Within r2SCAN, NaMgCoH<sub>4</sub> in I4mm, No. 107 (spin-paired calculation) is found to have an average volume per atom of 9.0 Å3/atom.

Within r2SCAN+rVV10, PaF<sub>5</sub> in P4/n, No. 85 is found to have an average volume per atom of 12.2 Å3/atom.

Within r2SCAN, KVP<sub>2</sub>S<sub>7</sub> in C2, No. 5 is found to have a current spin polarization along the optimal direction of 0.0 %, a maximum altermagnetic splitting ΔE<sub>max</sub> of 0.00 eV and an average AM spin splitting of 0.000 eV.

rhombohedral NiSe was studied in r2SCAN, where its maximum magnetic moment on an individual atom equals 0.51 μ_B, its magnetic polarization J equals 0.00 T, its absolute DOS spin polarization at E<sub>F</sub> equals 0.0 % and its energy gain of the FM state over the most stable alternative spin configuration equals -6 meV per magnetic atom.

Within r2SCAN, MnFeNiAs in Cmcm, No. 63 is found to have an enthalpy of formation of -0.23 eV atom⁻¹.

CsMnIO<sub>6</sub> in P312, No. 149 was studied in r2SCAN, where its D<sub>calc</sub> equals 4.52 g/cm3, its signed distance to the hull of all other phases (positive above) equals -1 meV per atom and its cohesive energy E<sub>c</sub> equals 3.71 eV atom⁻¹.

BaHgTe<sub>2</sub> in Pnma, No. 62 was studied in r2SCAN+rVV10, where its magnetic moment per atom equals 0.00 μB per atom.

Within r2SCAN, Cs<sub>2</sub>NaYbCl<sub>6</sub> in Fm-3m, No. 225 is found to have an enthalpy of formation of -2.36 eV atom⁻¹.